First-principles data

[PBEsol ΔSCF on r²SCAN+rVV10 geometries] clean (0001)-oriented α-Al2O3 surface, surface Al atom (bonded to 3 O, and to O of the adsorbate; 0.3 Å above the adsorbate-free surface's top heavy atom) beside intact adsorbed EtOH, coverage 0.73 per nm²: Al 2p3/2 chemical shift referenced to the substrate's own Al 2p3/2 line = 0.03 eV